r2SCAN+rVV10 gives a Se vacancy with added N near the interface of amorphous HfO2 on monolayer WSe2 (1.6 Å into the monolayer WSe2 from interface 1) (remark: one site in one model; the same calculation in HSE06 missed its lab check) a (0/-1) charge transition level above the VBM of monolayer WSe2 of 0.19 eV.